Simulation summary

1. an O vacancy with added N near the interface of amorphous Al2O3 on amorphous InGaZn4O7, 0.2 Å into the amorphous InGaZn4O7 from interface 2: HSE06 (remark: one site in one model; shallow levels aren't counted; includes a wider rearrangement of the stack) thermodynamically stable charge state with E_F at the valence band maximum of amorphous InGaZn4O7 3 e, stable defect charge for the Fermi level at the bottom of the conduction band of amorphous InGaZn4O7 -1 e